Task: estimate the r2SCAN result for Li5Ni2NbO8 (Pc).
Answer: calculated E_gap 0.9 eV

Q: What does r2SCAN+rVV10 give for B8Se12S3I6 (P63/m, no. 176)?
A: The calculated density is 3.76 g/cc, the energy above the convex hull of competing phases is 36 meV per atom and the E_coh per atom is 3.63 eV/atom.

Experiment gives VB2 (P6/mmm) a formation enthalpy of -48.7 kcal/mol (298 K).
Q: What does BEEF-vdW give for hexagonal vanadium diboride (compare: elements)?
A: The BEEF-vdW formation energy is -0.739 eV/atom and the BEEF-vdW ensemble standard deviation of the formation energy is 0.108 eV/atom.

Q: What does r2SCAN give for Zr3CdAl3 (P-6m2, no. 187)?
A: The heat of formation is -0.3 eV/atom.